Calculated properties

crystal & space group & functional & remark & density of states within about 0.2 eV of the Fermi level [states/eV per atom] \\
\hline
LuCuIn & P-62m & BEEF-vdW & doubtful & 0.424 \\